Ca2CeAgS4 [P2/m, #10]
functional: GGA-PBEsol
mean distance between the cerium site and the 6 closest atoms: 2.796 Å